First-principles data

We ran r2SCAN+rVV10 on an O atom (in C5MoO5; bonded to C; O-C 1.14 Å; one of 2 alike) of the adsorbed product of the step Mo(CO)6 → Mo(CO)5* + CO* on bare Pt(111) (coverage 0.94 per nm²) (remark: the program warned about the relaxation's electronic state; the product may have lower forms) and found that its z coordinate relative to the highest non-hydrogen atom of the slab without adsorbate is 3.2 Å.